Calculated properties

According to DFT (r2SCAN), an In atom (bonded to 5 O at 2.07 to 2.20 Å) in a-InGaZnO (In:Ga:Zn = 2:1:2) (defect-free, quenched sample 4) (remark: such values missed their lab check, which had only other elements; a learned potential made the glass) has a quadrupole coupling C_Q of ¹¹⁵In of -137 MHz and a field-gradient asymmetry η of 0.21.

According to LAK on r2SCAN geometries, an In atom (bonded to 5 O; 3.29 Å from the defect) at an O vacancy (charge 0; the missing O was bonded to 3 In and 1 Zn; nearest metals In at 1.8 Å, Zn at 2.4 Å, In at 2.6 Å, In at 2.7 Å and In at 3.0 Å) in amorphous indium-zinc oxide (5:1 In:Zn) (remark: such values missed their lab check, which had only other elements; a learned potential made the glass; it may ionize in a larger cell) has a quadrupole coupling C_Q of ¹¹⁵In of 200 MHz.

According to HSE06 on r2SCAN geometries, an In atom (bonded to 6 O; 3.07 Å from the defect) at interstitial H (charge +1; as a hydroxyl; nearest metals In at 2.6 Å, In at 2.7 Å, In at 2.8 Å, In at 2.9 Å and In at 3.1 Å) in In2O3 (amorphous) (remark: such values missed their lab check, which had only other elements; a learned potential made the glass) has a quadrupole coupling C_Q of ¹¹⁵In of -251 MHz.

At the r2SCAN with semicore states level, an In atom (bonded to 5 O at 2.10 to 2.18 Å) (the 3rd highest in coupling of 3 such) in a-InGaZnO (In:Ga:Zn = 10:1:1) (defect-free, quenched sample 2) (remark: such values missed their lab check, which had only other elements; a learned potential made the glass) shows a quadrupole coupling C_Q of ¹¹⁵In of 184 MHz.

According to LAK on r2SCAN geometries, an In atom (bonded to 5 O at 2.06 to 2.34 Å) in InGaZnO4 (amorphous) (defect-free, quenched sample 5) (remark: such values missed their lab check, which had only other elements; a learned potential made the glass) has a quadrupole coupling C_Q of ¹¹⁵In of 193 MHz.

At the HSE06 on r2SCAN geometries level, an In atom (neighbours O at 2.04, 2.06, 2.13, 2.15 and 2.27 Å; nearest metal In at 3.17 Å; 2.32 Å from the defect) at interstitial H (charge +1; as a hydroxyl; nearest metals In at 2.3 Å, In at 2.5 Å, In at 2.6 Å, Ga at 2.6 Å and In at 3.2 Å) in a-InGaZnO (In:Ga:Zn = 5:1:3) (remark: such values missed their lab check, which had only other elements; a learned potential made the glass; the sign means little, as η is near 1) shows a quadrupole coupling C_Q of ¹¹⁵In of 256 MHz and a field-gradient asymmetry η of 0.94.

At the HSE06 on r2SCAN geometries level, an In atom (bonded to 5 O; 2.76 Å from the defect) at interstitial H (charge +1; as a hydroxyl; nearest metals In at 2.4 Å, In at 2.8 Å, In at 2.8 Å, In at 2.9 Å and Ga at 3.0 Å) in a-InGaZnO (In:Ga:Zn = 4:1:1) (remark: such values missed their lab check, which had only other elements; a learned potential made the glass) shows a quadrupole coupling C_Q of ¹¹⁵In of -211 MHz.

At the LAK on r2SCAN geometries level, an In atom (bonded to 5 O; 2.78 Å from the defect) at an O vacancy holding two H (charge +2; as one H on metal and a hydroxyl; the missing O was bonded to 2 In and 1 Ga; nearest metals Ga at 1.9 Å, In at 2.3 Å, In at 2.3 Å, Ga at 3.6 Å and In at 3.7 Å) in amorphous In-Ga oxide (In:Ga = 1:1) (remark: such values missed their lab check, which had only other elements; a learned potential made the glass) shows a quadrupole coupling C_Q of ¹¹⁵In of 200 MHz.

At the DFT (r2SCAN) level, an In atom (bonded to 5 O; 2.73 Å from the defect) at interstitial H (charge -1; as H on metal; nearest metals Zn at 1.7 Å, In at 1.8 Å, In at 2.7 Å, Zn at 3.3 Å and In at 3.4 Å) in a-InGaZnO (In:Ga:Zn = 1:3:6) (remark: such values missed their lab check, which had only other elements; a learned potential made the glass; usually not the lowest form at this charge) shows a quadrupole coupling C_Q of ¹¹⁵In of 190 MHz and a field-gradient asymmetry η of 0.80.

According to DFT (r2SCAN), an In atom (bonded to 6 O at 2.09 to 2.32 Å) in a-InGaZnO (In:Ga:Zn = 5:1:6) (defect-free, quenched sample 1) (remark: such values missed their lab check, which had only other elements; a learned potential made the glass) has a quadrupole coupling C_Q of ¹¹⁵In of 185 MHz and a field-gradient asymmetry η of 0.36.

According to LAK on r2SCAN geometries, an In atom (bonded to 5 O and 1 H; to 6 O without the defect; 2.16 Å from the defect) at an O vacancy holding two H (charge 0; as two H on metals; the missing O was bonded to 4 In; nearest metals In at 2.1 Å, In at 2.2 Å, In at 2.6 Å, In at 2.6 Å and In at 3.3 Å) in a-InGaZnO (In:Ga:Zn = 4:2:3) (remark: such values missed their lab check, which had only other elements; a learned potential made the glass) has a quadrupole coupling C_Q of ¹¹⁵In of -185 MHz.

According to LAK on r2SCAN geometries, an In atom (bonded to 6 O; 2.57 Å from the defect) at interstitial H (charge -1; as a hydroxyl; nearest metals Zn at 2.4 Å, In at 2.5 Å, In at 2.5 Å, In at 2.6 Å and In at 2.9 Å) in a-InGaZnO (In:Ga:Zn = 2:3:1) (remark: such values missed their lab check, which had only other elements; a learned potential made the glass; metals trap two of the electrons, and in HSE06 such forms are almost never as stable as charge +1; includes a lasting rearrangement of the glass) has a quadrupole coupling C_Q of ¹¹⁵In of -292 MHz.

According to DFT (r2SCAN), an In atom (bonded to 5 O; 3.81 Å from the defect) at an O vacancy holding two H (charge 0; as two H on metals; the missing O was bonded to 3 In; nearest metals In at 2.0 Å, In at 2.3 Å, In at 2.8 Å, Zn at 3.5 Å and Zn at 3.6 Å) in amorphous indium-zinc oxide (1:5 In:Zn) (remark: such values missed their lab check, which had only other elements; a learned potential made the glass) has a quadrupole coupling C_Q of ¹¹⁵In of -120 MHz and a field-gradient asymmetry η of 0.56.

At the LAK on r2SCAN geometries level, an In atom (with a share of the trapped electrons; neighbours O at 2.19, 2.25, 2.25, 2.28 and 2.31 Å; nearest metal Ga at 2.76 Å; 1.67 Å from the defect) at an O vacancy (charge 0; the missing O was bonded to 1 In, 2 Ga and 1 Zn; nearest metals Ga at 1.6 Å, In at 1.7 Å, Ga at 2.5 Å, Zn at 2.6 Å and In at 3.8 Å) in a-InGaZnO (In:Ga:Zn = 1:2:1) (remark: such values missed their lab check, which had only other elements; a learned potential made the glass) shows a quadrupole coupling C_Q of ¹¹⁵In of -160 MHz and a field-gradient asymmetry η of 0.33.

According to HSE06 on r2SCAN geometries, an In atom (bonded to 5 O; 3.52 Å from the defect) at interstitial H (charge +1; as a hydroxyl; nearest metals Ga at 2.4 Å, Zn at 2.5 Å, Ga at 2.5 Å, Ga at 2.8 Å and In at 2.9 Å) in a-InGaZnO (In:Ga:Zn = 2:2:1) (remark: such values missed their lab check, which had only other elements; a learned potential made the glass; includes a lasting rearrangement of the glass) has a quadrupole coupling C_Q of ¹¹⁵In of 329 MHz.

According to LAK on r2SCAN geometries, an In atom (bonded to 5 O; to 6 O without the defect; 2.69 Å from the defect) at an O vacancy holding one H (charge +1; as H on metal; the missing O was bonded to 3 In and 1 Zn; nearest metals Zn at 1.9 Å, In at 2.2 Å, In at 2.6 Å, In at 2.7 Å and Zn at 2.7 Å) in amorphous indium-zinc oxide (1:1 In:Zn) (remark: such values missed their lab check, which had only other elements; a learned potential made the glass; the sign means little, as η is near 1) has a quadrupole coupling C_Q of ¹¹⁵In of 206 MHz.